monoclinic PtHf3S4Te4 (P2/m), two-dimensional (2D) nanosheet, 2 layers
functional: rev-vdW-DF2
workfunction: 5.09 eV

monoclinic AuFeSb4(001) (P21/c), 12.9 Å film
functional: MACE-MPA-0 (machine-learned potential)
surface energy γ: 0.36 J/m²

orthorhombic ScGe2(100) (Cmcm), 3.9 Å film
functional: HSE06
electronic density of states near the Fermi level (within about 0.2 eV): 0.712 states/eV per atom

orthorhombic VBa2N3 (Cmcm), P(N) center (6-fold site), 1 in 18
functional: r2SCAN+rVV10
substitutional energy: 0.92 eV

orthorhombic CuCsSe(100) (Cmcm), 8.2 Å film
functional: r2SCAN
E_vac − E_CBM: 2.24 eV

MnCo5Zn2 (I4/mmm), (100) surface, 10.0 Å film
functional: PBEsol
net magnetic moment μ: 1.19 μ_B/atom

tetragonal Zn3Au4Sc (P4/mmm), V(Au)^× center, 32-atom cell, from the pure elements
functional: HSE06
remark: doubtful: it includes the strain energy of another functional's geometry
energy of formation: 0.80 eV

Ti2Co (I4/mcm), neutral Co vacancy, 24-atom cell
functional: r2SCAN
mean outward displacement of first-shell atoms from the defect site: 0.002 Å
displacement d_max of the most displaced host atom: 0.029 Å